First-principles data

When interstitial Au in β-Si3N4 [P63/m] (charge +1) is calculated with DFT-PBEsol, the on-site spring constant k_min of gold in the most compliant direction is 2.3 eV/Å², the Au self-force constant in the principal direction of intermediate stiffness is 9.1 eV/Å² and the on-site force constant of Au along the stiffest direction is 9.1 eV/Å².